Calculated properties

| crystal | space group | case | functional | remark | result |
|---|---|---|---|---|---|
| silicon-I | - | C_Si-F_i associate, net spin 1 μB at charge 0 and 0 μB at charge -1, in a metastable form at charge -1 | HISS | one charge is never the lowest (negative U); one charge would lose its carrier to a band | mass-weighted displacement ΔQ between charge states 0 and -1 2.02 amu^½ Å; largest atomic displacement between the 0 and -1 charge states 0.31 Å |
| diamond (carbon) | - | point defect Li_C, net spin 1 μB at charge -2 and 0 μB at charge -3 | r²SCAN | an unsure charge correction | mass-weighted displacement ΔQ between charge states -2 and -3 0.59 amu^½ Å; largest atomic displacement between the -2 and -3 charge states 0.16 Å |
| anatase titanium dioxide | I41/amd | point defect Mg_Ti, net spin 1 μB at charge +1 and 0 μB at charge 0 | HSE | the same atoms are lower as another defect | mass-weighted displacement ΔQ between charge states +1 and 0 2.61 amu^½ Å; largest atomic displacement between the +1 and 0 charge states 0.22 Å |
| 4H-silicon carbide | - | Si_C-O_i associate, on the quasi-cubic site of C, net spin 1 μB at charge +3 and 0 μB at charge +2 | r²SCAN | one charge is never the lowest (negative U); one charge would lose its carrier to a band | mass-weighted displacement ΔQ between charge states +3 and +2 1.38 amu^½ Å; largest atomic displacement between the +3 and +2 charge states 0.19 Å |
| α-alumina | R-3c | point defect Pt_Al, net spin 1 μB at charge -4 and 0 μB at charge -5 | r²SCAN | it has rearranged away from the named sites; one charge is never the lowest (negative U); the same atoms are lower as another defect; an unsure charge correction | mass-weighted displacement ΔQ between charge states -4 and -5 7.58 amu^½ Å; largest atomic displacement between the -4 and -5 charge states 0.96 Å |
| zinc-blende ZnSe | F-43m | vacancy of Se, net spin 1 μB at charge +1 and 0 μB at charge 0 | HSE | one charge is never the lowest (negative U) | mass-weighted displacement ΔQ between charge states +1 and 0 12.02 amu^½ Å; largest atomic displacement between the +1 and 0 charge states 0.86 Å |
| h-boron nitride | - | point defect C_N, net spin 1 μB at charge 0 and 0 μB at charge -1 | HSE | - | mass-weighted displacement ΔQ between charge states 0 and -1 0.46 amu^½ Å; largest atomic displacement between the 0 and -1 charge states 0.06 Å |